Simulation summary

Mo3Ru2Cu3 in Amm2 by DFT-HSE06 => computed bandgap energy 0.00 eV
RbCa2Cl5 in Immm, at 6 gigapascals by r²SCAN+D3(BJ) => computed bandgap energy 4.83 eV
Mg2ZnO3 in I4/mmm by DFT-HSE06 => computed bandgap energy 4.28 eV
MoIr7 in Fm-3m by HSEsol => computed bandgap energy 0.00 eV
ordered Ge0.5Si0.5C in R3m, at 20 gigapascals by HSE12s => computed bandgap energy 0.84 eV
Ti2CN in Pmma by HSEsol => computed bandgap energy 0.00 eV
Ba3Al2MoO9 in P-3m1, at 6 gigapascals by B3LYP+SOC => computed bandgap energy 3.41 eV
CdHgSe2 in Cm, +1.5% biaxial strain in the (001) plane by B3PW91 => computed bandgap energy 0.81 eV
La3BiO6 in R-3 by DFT-HSE06 => computed bandgap energy 3.87 eV
C2F4 in P21/c, at 4 gigapascals by DSH => computed bandgap energy 9.92 eV
Ag2CdZrO4 in I-4 by DD-r²SCANH => computed bandgap energy 2.40 eV
LiLa2AuO2Te2 in P-4m2, +0.75% (001) biaxial strain by MS-B86bl => computed bandgap energy 1.41 eV